Crystal; Space group; Case; Method; Remark; Result
trigonal Zn3SSeTe; P3m1; neutral Zn monovacancy (V_Zn) (next to 3 Se and 1 Te), under +0.75% of biaxial strain in the (0001) plane (on the ordered crystal's own axes), 24-atom cell, from the pure elements; DFT-PBEsol; doubtful: it includes the strain energy of another functional's geometry; formation energy 2.68 eV
monoclinic TiSiO4 (titanium orthosilicate); C2; substitutional Hf on the Ti site (Hf_Ti), 1 in 6; DFT-PBEsol; doubtful; substitutional energy -0.66 eV
(001) tetragonal AgFeAs surface; P4/nmm; 12.0 Å film; MACE-MPA-0 (machine-learned potential); -; E_surf 0.55 J/m²
(110) tetragonal ordered RbCl0.5I0.5 surface; P4/mmm; 14.6 Å film; r²SCAN+rVV10; -; ionization energy 5.39 eV
Zr2TiSe6; -; neutral Zr monovacancy (V_Zr) in a sheet, 36-atom cell; DFT (LDA); -; work function 6.16 eV
Ge2Si3; Cm; P substituting for Si (site 4 of 6), 1 in 18; DFT-r2SCAN; -; substitutional energy 0.51 eV
(001) monoclinic KSbSe2 surface; P2/c; 6.3 Å film; rev-vdW-DF2; doubtful: it includes the strain energy of another functional's geometry; E_surf 0.21 J/m²
LaMnAs; P4/nmm; (100) surface, 4.0 Å film; DFT-PBEsol; -; "average nearest-neighbour interatomic distance 2.412 angstrom; vertical distance between the film's topmost and bottommost nuclei 2.234 angstrom; min. internuclear distance 2.316 angstrom"